Calculated properties

LAK on r²SCAN geometries predicts that a Ga atom (bonded to 4 O; 1.70 Å from the defect) at an O vacancy (charge 0; the missing O was bonded to 2 Ga and 1 Zn; nearest metals Ga at 1.6 Å, Zn at 1.6 Å, Ga at 1.7 Å, Zn at 3.1 Å and In at 3.3 Å) in a-InGaZnO4 (remark: such values missed their lab check; a learned potential made the glass; the sign means little, as η is near 1) has a nuclear quadrupole coupling constant C_Q of ⁷¹Ga of 17.6 MHz.
HSE06 on r²SCAN geometries gives a Ga atom (bonded to 5 O at 1.90 to 2.01 Å) (the lower in coupling of 2 such) in a-Ga2O3 (sample 4, generated by quenching, no defect introduced) (remark: such values missed their lab check; a learned potential made the glass) a nuclear quadrupole coupling constant C_Q of ⁷¹Ga of 10.9 MHz.